Calculated properties

compound & space group & case & expt. & functional & remark & result \\
\hline
Sr2AgGaO4 & P4/mmm, no. 123 & - & - & PBE & doubtful & orientationally averaged effective hole mass (harmonic average) 1.294 m_e \\
Zr3Ge3N8 & C2, no. 5 & +1% biaxial (100) strain at constant perpendicular cell length & - & r2SCAN & - & orientationally averaged effective hole mass (harmonic average) 1.051 m_e; E_strain 2.153 meV per atom; average in-plane stress (σxx + σyy)/2 (tensile > 0) 3.080 GPa \\
InYAlN3 & P2_1, no. 4 & - & - & PBE & - & orientationally averaged effective hole mass (harmonic average) 1.843 m_e \\
In3GaAl2N6 & P3m1 & -1.2% biaxial strain in the (11-20) plane & - & PBEsol & - & orientationally averaged effective hole mass (harmonic average) 0.353 m_e; E_strain 3.614 meV per atom; average in-plane stress (σxx + σyy)/2 (tensile > 0) -3.637 GPa \\
TiSiO4 (titanium orthosilicate) & C2, no. 5 & under biaxial strain of -1% in the (001) plane & - & MS2 & doubtful & orientationally averaged effective hole mass (harmonic average) 1.970 m_e \\
ordered Mg0.4Cd0.6O & Imm2, no. 44 & same cell size and shape as Mg2Zn3O5 & - & PBEsol & - & orientationally averaged effective hole mass (harmonic average) 1.434 m_e \\
H2S (hydrogen sulphide) & P4_2nm, no. 102 & - & - & PBEsol+D3(BJ) & - & orientationally averaged effective hole mass (harmonic average) 0.722 m_e \\
Ga5AlN6 & Cm, no. 8 & under biaxial strain of -1.2% in the (001) plane & - & PBE & - & orientationally averaged effective hole mass (harmonic average) 0.480 m_e; E_strain 4.373 meV per atom; average in-plane stress (σxx + σyy)/2 (tensile > 0) -5.139 GPa \\
cubic perovskite strontium stannate & - & - & - & r2SCAN+SOC & doubtful & orientationally averaged effective hole mass (harmonic average) 1.017 m_e \\
YScInN3 & P3m1, no. 156 & [11-20]–[1-100] shear strain: +4.5% & - & PBEsol & - & orientationally averaged effective hole mass (harmonic average) 0.446 m_e \\
Ge2ZrHfO6 & Pmm2, no. 25 & - & - & PBEsol & doubtful & orientationally averaged effective hole mass (harmonic average) 0.712 m_e \\
Na2PdC2 & P-3m1, no. 164 & - & - & PBEsol & doubtful & orientationally averaged effective hole mass (harmonic average) 0.743 m_e \\
columbite titania & - & under uniaxial strain of -2% in the [010] direction & unstrained TiO2 (anatase, I41/amd): hole mass 0.8 m_e & GFN1-xTB (tight binding) & - & orientationally averaged effective hole mass (harmonic average) 1.006 m_e; E_strain 2.144 meV per atom; stress along the uniaxial loading direction (positive for tension) -3.777 GPa \\
LuNbO4 (lutetium niobate) & P-4m2, no. 115 & at 16 GPa & - & mBJ & doubtful & orientationally averaged effective hole mass (harmonic average) 2.679 m_e \\
In5Cl9 & R-3c, no. 167 & at 1.5 GPa & - & revTPSS & - & orientationally averaged effective hole mass (harmonic average) 2.056 m_e \\
SnZnO2 & P4mm, no. 99 & - & - & LDA & doubtful & orientationally averaged effective hole mass (harmonic average) 1.085 m_e \\
ordered Sc0.5In0.5N & P4/mmm, no. 123 & - & - & LDA & - & orientationally averaged effective hole mass (harmonic average) 0.509 m_e; arithmetic mean of the Voigt and Reuss shear moduli 126.9 GPa; E_Hill 316.5 GPa; elastic constant C11 403.5 GPa; elastic constant C12 96.88 GPa \\
HgGa2S4 (mercury thiogallate) & P1, no. 1 & - & - & PBEsol & doubtful & orientationally averaged effective hole mass (harmonic average) 0.456 m_e \\
ordered Ga0.8Al0.2As & Cm, no. 8 & - & - & PW91 & - & orientationally averaged effective hole mass (harmonic average) 0.074 m_e \\
K6O2BrI & P4/mmm & - & - & r2SCAN & - & orientationally averaged effective hole mass (harmonic average) 1.446 m_e \\
ordered Mg0.5Zn0.5O & P3m1, no. 156 & under biaxial strain of -1% in the (0001) plane & - & PBE & - & orientationally averaged effective hole mass (harmonic average) 0.853 m_e; E_strain 1.682 meV per atom; average in-plane stress (σxx + σyy)/2 (tensile > 0) -2.095 GPa \\
ordered W0.5Mo0.5S2 & P-6m2, no. 187 & under biaxial strain of +1.5% in the (0001) plane & - & GFN1-xTB (tight binding) & doubtful: it relaxed to a cell whose proportions differ from the given one's by over 8% & orientationally averaged effective hole mass (harmonic average) 0.675 m_e; E_strain 5.030 meV per atom; average in-plane stress (σxx + σyy)/2 (tensile > 0) 3.035 GPa \\
BaMgZrTiO6 & F-43m, no. 216 & - & - & PBEsol & doubtful & orientationally averaged effective hole mass (harmonic average) 1.339 m_e \\
ordered In0.75Ga0.25Se & P3m1, no. 156 & under uniaxial strain of +1.5% in the [1-100] direction & - & PBE+D3(BJ) & doubtful: the gap is so narrow that the bands may be inverted & orientationally averaged effective hole mass (harmonic average) 0.088 m_e \\